Calculated properties

MnFe2Si [Fm-3m], +0.75% uniaxial strain along [001] by r2SCAN+SOC → magnetic moment 0.75 μB/atom [expt.: unstrained MnFe2Si (L21, Fm-3m): saturation moment per atom 0.44 μB (spontaneous magnetisation at 4.2 or 5 K)]
strontium chromium niobium oxide Sr₂CrNbO₆ [C2/m], at 2 gigapascals by DFT-r2SCAN (remark: not the ground state) → largest spin moment on one atom 2.473 μB
scandium indium aluminum nitride Sc₂InAl₃N₆ [Pm] by DFT-r2SCAN → calculated band gap 1.86 eV
yttrium silver germanide Y₂AgGe [Amm2] by MACE-MPA-0 (machine-learned potential) → formation energy -0.60 eV/atom